DFT results

When Zr2FeCo6 [C2/m] is calculated with r2SCAN, the electrons per atom (filled shells, Zr 4d) is 3.3, the band centre from the Fermi level (filled shells, Zr 4d) is -2.63 eV, the electrons per atom (filled shells, Fe 3d) is 6.7, the band centre from the Fermi level (filled shells, Fe 3d) is -3.03 eV, the electrons per atom (filled shells, Co 3d) is 7.8 and the band centre from the Fermi level (filled shells, Co 3d) is -2.65 eV.

We ran r2SCAN on Ag6BaGe2 [P4/mmm] and found that its electrons per atom (filled shells, Ba 5p) is 6.0, its band centre from the Fermi level (filled shells, Ba 5p) is -13.46 eV, its electrons per atom (filled shells, Ag 4d) is 9.9, its band centre from the Fermi level (filled shells, Ag 4d) is -4.81 eV, its electrons per atom (filled shells, Ge 4s) is 1.6 and its band centre from the Fermi level (filled shells, Ge 4s) is -8.45 eV.

When CsKO3Pb [C2/c] is calculated with r2SCAN, the electrons per atom (filled shells, Pb 6p) is 1.0, the band centre from the valence band top (filled shells, Pb 6p) is -2.47 eV, the electrons per atom (filled shells, O 2p) is 5.0 and the band centre from the valence band top (filled shells, O 2p) is -1.15 eV.

When Fr3CoH6 [Fm-3m] is calculated with r2SCAN, the electrons per atom (filled shells, Co 3d) is 7.9, the band centre from the valence band top (filled shells, Co 3d) is -0.57 eV, the electrons per atom (filled shells, H 1s) is 1.4 and the band centre from the valence band top (filled shells, H 1s) is -2.47 eV.

When LaYIr4Si4 [P4/mmm] is calculated with r2SCAN, the electrons per atom (filled shells, Ir 5d) is 8.1, the band centre from the Fermi level (filled shells, Ir 5d) is -3.85 eV, the electrons per atom (filled shells, Si 3p) is 2.8 and the band centre from the Fermi level (filled shells, Si 3p) is -4.55 eV.

When CdF6Na2Pd [P2_1/c] is calculated with r2SCAN, the electrons per atom (filled shells, Cd 4d) is 9.9, the band centre from the valence band top (filled shells, Cd 4d) is -6.53 eV, the electrons per atom (filled shells, Pd 4d) is 8.4, the band centre from the valence band top (filled shells, Pd 4d) is -1.17 eV, the electrons per atom (filled shells, F 2p) is 5.7 and the band centre from the valence band top (filled shells, F 2p) is -3.62 eV.

We ran r2SCAN on CaPd2Sr [P4/mmm] and found that its electrons per atom (filled shells, Pd 4d) is 9.7 and its band centre from the Fermi level (filled shells, Pd 4d) is -2.44 eV.

When Fe12GaSi3 [R-3m] is calculated with r2SCAN, the electrons per atom (filled shells, Si 3p) is 3.2 and the band centre from the Fermi level (filled shells, Si 3p) is -4.69 eV.